Formula	Space group	Theory	Shear modulus μ [GPa]	Elastic modulus [GPa]
CuSbTe2	P3m1	r2SCAN	23.7	62.1